DFT results

Q: What does transition-state theory on PBEsol with r²SCAN+rVV10's prefactor give for a single Au adatom at an A step (with a square microfacet) of Cu(111) (remark: the same calculation in r2SCAN+rVV10 missed its lab check on barriers; the prefactor is assumed, and may be tenfold off)?
A: The rate per path of descending the step by exchange (25 °C) is 2.1e+06 s⁻¹, the rate per path of descending the step by exchange (100 °C) is 3e+07 s⁻¹, the rate per path of descending the step by exchange (250 °C) is 6.2e+08 s⁻¹ and the rate per path of descending the step by exchange (400 °C) is 3.3e+09 s⁻¹.